- TiTaVO6 (space group No. 102): HSE06 calculated band gap Eg 2.42 eV
- MgHg2CdSe4 (space group No. 121): HSE06 calculated band gap Eg 1.13 eV
- K3Y2ScS6 (space group No. 12): HSE06 calculated band gap Eg 3.14 eV
- MgBe2Ta6O11 (space group No. 164): HSE06 calculated band gap Eg 1.29 eV